formula; space group; case; method; remark; length of the most compressed Zn-Te bond, Te core [Å]; maximum Zn–Te bond length at the Te core [Å]
ZnTe; F-43m, no. 216; 30° Shockley partial, Burgers vector 1/6⟨112⟩, line along ⟨110⟩, glide plane (111), lowest core structure found, dipole array with cores 21 Å apart; DFT (r2SCAN); not checked against measurements; 2.56; 2.75